Computed values

compound	symmetry	case	functional	remark	a_iso for calcium-43 [MHz]	anisotropic ⁴³Ca hyperfine constant b (A∥ = a + 2b) [MHz]
aluminum nitride	-	O_{N}-Ca_{Al} associate, charge +1, spin 1/2, about C1 symmetry, nucleus: Ca with 4 N at 2.16 to 2.86 Å and 1 O at 2.20 Å, part of the defect, 2.22 Å from the atom with the most spin	r2SCAN on HSE06 geometries	the isotropic part lacks core polarization	-15.3	-7.28
alpha-Al2O3	R-3c	Ca on Al's site next to F on O's site, charge +2, spin 1, about C1 symmetry, nucleus: Ca with 1 F at 2.10 Å and 5 O at 2.14 to 2.28 Å, part of the defect, 4.06 Å from the atom with the most spin	PBEsol on HSE06 geometries	the isotropic part lacks core polarization	-8.09	1.81
wurtzite GaN	P63mc	Ca on Ga's site next to Zn on Ga's site, charge -1, spin 1/2, about Cs symmetry, nucleus: Ca with 4 N at 2.21 to 2.26 Å, part of the defect, 2.23 Å from the atom with the most spin	PBEsol on HSE06 geometries	the isotropic part lacks core polarization	-0.03	-5.56